Computed values

Within DD-PBE0 + transition-state theory with r²SCAN prefactors, hydrogen interstitial in melt-quenched amorphous InGaZnO4 (3 K/ps) (per-site values, averaged) (remark: a learned potential made the glass; not checked against measurements; in r2SCAN it would probably ionise first at some sites) is found to have a log10(rate/s⁻¹) at T = 100 °C, metal-bound H hopping to another metal by the lowest-barrier path, charge -1 of 3.6, a log10(rate/s⁻¹) at T = 250 °C, metal-bound H hopping to another metal by the lowest-barrier path, charge -1 of 6.3 and a log10(rate/s⁻¹) at T = 400 °C, metal-bound H hopping to another metal by the lowest-barrier path, charge -1 of 7.8.